DFT results

According to PBEsol on rescaled r2SCAN geometries (VASP), Ge on B's site at the coherent twin boundary on (111) in BP in F-43m, cubic (rotation twin, q = +1) (remark: not checked against measurements; uncertain by about 0.005 eV from the potential step across the fault) has a dopant segregation energy at the site closest to the fault plane, taken from the side of the polar fault with the lower dopant energy, negative values meaning segregation is favored of -0.083 eV. At the RPBE//r2SCAN+rVV10 level, the reaction O-H* + Zr(NMe2)4 → O-Zr(NMe2)3* + HNMe2 (first ligand exchange) on hydroxylated wurtzite ZnO(0001), with 5.6 bridging OH per nm² (1.08 nm² cell) (remark: r2SCAN+rVV10 missed its lab check on barriers; other bonds change too; the polar slab has an unscreened field) shows a ΔE‡ (from the start of the path) of 0.22 eV, a relative energy of the transition state (zero = separated reactants) of -0.01 eV, an energy barrier of the reverse surface reaction, from adsorbed products of 0.78 eV and an overall energy barrier including desorption (largest rise from any state to a later one) of 0.22 eV.